- Au2SiSb in R3m: HSE06 hybrid DFT density of states within about 0.2 eV of the Fermi level 0.403 states/eV per atom, mean Fermi velocity 9.470 10⁵ m/s
- tetragonal Rh$_2$WMg in P4/mmm, no. 123: optB86b-vdW density of states within about 0.2 eV of the Fermi level 0.606 states/eV per atom, mean Fermi velocity 5.607 10⁵ m/s
- HfGe2 in Cmcm, -4.5% biaxial strain in the (010) plane, other dimensions held: vdW-DF3-opt1 density of states within about 0.2 eV of the Fermi level 0.281 states/eV per atom, energy relative to the unstrained cell 81.67 meV/atom, mean in-plane stress, positive in tension -17.95 GPa
- Al2SbAs in P4/mmm, -1.2% uniaxial strain along [110]: r2SCAN+SOC density of states within about 0.2 eV of the Fermi level 0.483 states/eV per atom, energy relative to the unstrained cell 1.239 meV/atom, uniaxial stress, positive in tension -1.503 GPa
- rhombohedral Mn$_3$Mo$_2$Si in R$\bar{3}$m, no. 166, lattice fixed to that of Nb$_2$Mn$_3$Si: r2SCAN+rVV10 density of states within about 0.2 eV of the Fermi level 0.852 states/eV per atom, spin polarisation near the Fermi level 24.86 %, largest spin moment on one atom 2.170 μB
- tetragonal BiCu$_2$LiS$_4$ in I$\bar{4}$2m, no. 121, (001) in-plane biaxial strain of +1.5%: r2SCAN meta-GGA density of states within about 0.2 eV of the Fermi level 0.416 states/eV per atom, energy relative to the unstrained cell 1.410 meV/atom, mean in-plane stress, positive in tension 0.721 GPa
- ScPt5Si in P4/mmm: SOGGA density of states within about 0.2 eV of the Fermi level 0.375 states/eV per atom
- PdIn3Zn4 in P4/mmm: DFT (PBEsol) density of states within about 0.2 eV of the Fermi level 0.330 states/eV per atom
- trigonal Sn$_2$GeSi$_5$ in P3m1, no. 156: DFT-LDA density of states within about 0.2 eV of the Fermi level 0.106 states/eV per atom
- tetragonal Nb$_3$Te$_2$ in I4/mmm, no. 139, (001) in-plane biaxial strain of -2%: DFT-LDA density of states within about 0.2 eV of the Fermi level 0.486 states/eV per atom
- cubic Sc$_4$P$_3$Se in Pm$\bar{3}$m, no. 221: HSE06 hybrid DFT density of states within about 0.2 eV of the Fermi level 0.167 states/eV per atom
- rhombohedral Sr$_4$K in R$\bar{3}$m, no. 166: DFT (PBEsol) density of states within about 0.2 eV of the Fermi level 1.078 states/eV per atom, shear modulus (Hill average) 4.82 GPa, Young's modulus (Hill average) 12.51 GPa, elastic constant C11 22.64 GPa, elastic constant C12 6.44 GPa, elastic constant C13 2.39 GPa